gaseous SnCl3(hfac), name: trichloro(hexafluoroacetylacetonato)tin | ωB97X-D3(BJ) | shortest Sn-Cl distance (center to ligand): 2.284 Å | longest Sn-Cl distance (center to ligand): 2.301 Å | shortest Sn-O distance (center to ligand): 2.056 Å | longest Sn-O distance (center to ligand): 2.199 Å | smallest Cl-Sn-Cl angle: 101 degrees | largest Cl-Sn-Cl angle: 123 degrees